ZrNb2N3 (space group P-6m2, no. 187), neutral Nb antisite on the Zr site (NbZr), 48-atom supercell, referenced to the pure elements by r2SCAN+rVV10 -> defect formation energy 1.1 eV
TaVMo, (100)-oriented slab, ~8 Å thick, indexed on the ordered crystal's axes, outermost V replaced by Nb by PBEsol -> density of states within about 0.2 eV of the Fermi level 0.881 states/eV per atom
Sr6Te4SSe (space group C2/m, no. 12) by LDA (remark: doubtful: it includes the strain energy of another functional's geometry) -> energy of formation -2.0 eV/atom
Rh4Cu (space group R-3m, no. 166) by HSE12s -> computed band gap 0.0 eV
CsAuTe2Se (space group C2/c), (110) surface, 11.6 Å film by HSE06 -> ionization energy 4.3 eV
Pd8In2Bi (space group P4/mmm, no. 123), neutral Bi antisite on the Pd site (BiPd) (site 1 of 3), calculated in a cell of 33 atoms by r²SCAN -> mean outward shift of the defect site's first shell of neighbours 0.079 Å, largest shift of a host atom 0.262 Å
Cs2Ga2As2O, (110)-oriented slab, ~8 Å thick, indexed on the ordered crystal's axes, outermost Cs replaced by K by HISS -> ionization energy 4.0 eV
Rb4KF5 (space group I4/m, no. 87) by LDA -> mean electron mass 0.48 m_e
α-NiMoO4, substitutional Be on the Ni site (BeNi) (site 1 of 2), 1 of 4 replaced by PBEsol -> substitution energy -3.3 eV
In2Se(0001) slab (space group P63/mmc, no. 194), 16.9 Å thick by HSE06 (remark: doubtful: this k-mesh is coarse for a metal) -> work function 3.4 eV
CdAs2 (space group Pna21, no. 33) by HSEsol -> computed band gap 1.5 eV; vs experiment: CdAs2 (I4122): band gap 1.0 eV (approximate value, crystalline)
TiNi2ZnAl4 (space group I4/mmm, no. 139), substitutional Nb on the Ti site (NbTi), 1 of 4 replaced by PET-MAD-S 1.6 (machine-learned potential) -> substitution energy -0.1 eV